First-principles data

With r2SCAN, we obtain for LaPtZn₂Si (space group Imm2) a field gradient's asymmetry (La) of 0.07, a field gradient Vzz (Pt) of 12.6 ×10²¹ V/m² and a field gradient's asymmetry (Pt) of 0.47.
Calculations on SrPtZnGe2 (space group I-4m2) with r2SCAN yield a field gradient's asymmetry (Ge) of 0.14.
With r2SCAN, we obtain for PdPt₃Cu₂ (space group Fddd) a field gradient's asymmetry (Pd) of 0.69.
Calculations on Cu₂GaRuO₄ (space group P3̄m1) with r2SCAN yield a field gradient's asymmetry (Ru) of 0.06.